Simulation summary

magnesium titanium chloride (MgTiCl<sub>6</sub>) (space group #148) by r²SCAN+rVV10 → density 2.69 g/cc, energy above the convex hull of competing phases 61 meV per atom, E<sub>coh</sub> 3.79 eV atom⁻¹
barium niobium oxide (Ba<sub>2</sub>Nb<sub>2</sub>O<sub>7</sub>) (space group #46) by PBEsol, of the electrons alone, at long wavelengths → index of refraction (n) 2.270, n<sub>max</sub> − n<sub>min</sub> 0.065
Y4Se3S3 (space group R32) by PBEsol, Reuss's bound at 300 K → Reuss lower bound on the bulk modulus at room temperature from GGA-PBEsol 68 GPa
barium strontium oxide (Ba<sub>2</sub>SrO<sub>2</sub>) (space group #164) by r²SCAN, for the best-conducting or the mean polarisation → lowest plasmon energy for the most conductive or the average polarisation 2.28 eV
lithium strontium copper nitride (Li<sub>3</sub>SrCuN<sub>2</sub>) (space group #74) by DFT-r2SCAN → volume 13.7 Å³/atom
LuBeF5 (space group P4/n) by DFT-HSE06 → calculated band gap E<sub>g</sub> 9.82 eV
Cs2PtF6 (space group P-3m1) by r²SCAN+rVV10 → density 5.92 g/cc, E<sub>coh</sub> 3.89 eV atom⁻¹
intermetallic Ru<sub>2</sub>MoGa (space group #225) by DFT-r2SCAN → density 10.79 g/cc, E<sub>coh</sub> 5.44 eV atom⁻¹, DOS(E<sub>F</sub>) 0.545 per eV per atom
rubidium copper oxide (RbCuO) (space group #63) by DD-r²SCANH with spin-orbit coupling → calculated band gap E<sub>g</sub> 3.21 eV
LiAu<sub>2</sub>PS<sub>4</sub> (space group #23) by DFT-HSE06 → calculated band gap E<sub>g</sub> 2.46 eV
B20 rhodium silicide by DFT-PBEsol → net magnetic moment μ 0.00 Bohr magnetons per atom
Ac3BeAlS7 (space group P63) by DFT-r2SCAN → TDDFT reflectance at 58.4 nm 9.6 %, TDDFT reflectance at 30.4 nm 0.41 %, absorption length at 58.4 nm (TDDFT) 9.8 nm, absorption length at 30.4 nm (TDDFT) 126.6 nm, α⁻¹(30.4 nm)/α⁻¹(58.4 nm) 12.9